First-principles data

Crystal & Method & Y-S distance to the leaving ligand in the reactant [Å] & Total Wiberg-Mayer bond order to the leaving ligand & Relaxed force constant of the bond that breaks [N/m] & Bader charge on the leaving ligand in the reactant [e] & Electronic dissociation energy to unrelaxed fragments [kJ/mol] \\
\hline
the gas-phase reaction YCl2(SMe) → YCl2 + SMe & PBE0-D3(BJ) & 2.510 & 1.03 & 173 & -0.63 & 369 \\
the gas-phase reaction YCp2(SH) → YCp2 + SH & PBE0-D3(BJ) & 2.593 & 0.92 & 136 & -0.71 & 419 \\